[v2-sregTM] trigonal STe7V2W2 (P3m1): density of states within about 0.4 eV of the Fermi energy = 0.381 states/eV per atom, spin polarization near the Fermi level = 4.90 %, maximum local spin moment = 1.064 μ_B
[PBEsol] trigonal BaPb2Te3 (P-3m1): CBM effective mass = 0.17 m_0
[PBEsol+SOC] Ti3NiS6 (R-3): density of states within about 0.2 eV of the Fermi energy = 0.362 states/eV per atom
[BEEF-vdW] cubic Laves phase uranium dialuminide, +2.4% [001] uniaxial strain: density of states within about 0.2 eV of the Fermi energy = 1.815 states/eV per atom, spin polarization near the Fermi level = 61.96 %, maximum local spin moment = 2.557 μ_B, energy difference ΔE with respect to the unstrained lattice = 5.805 meV per atom, axial stress under uniaxial loading (tensile positive) = 3.925 GPa